GGA-PBEsol predicts that CdSnZn2Te4 (I-4) has a lowest q = 0 optical phonon frequency ν_opt (minus sign if imaginary) of 25.06 cm⁻¹. GGA-PBEsol predicts that CsRbGeCl4 (I4mm) (+2% uniaxial strain along [110]) (remark: doubtful: two programs disagree under PBEsol) has a lowest q = 0 optical phonon frequency ν_opt (minus sign if imaginary) of -33.70 cm⁻¹.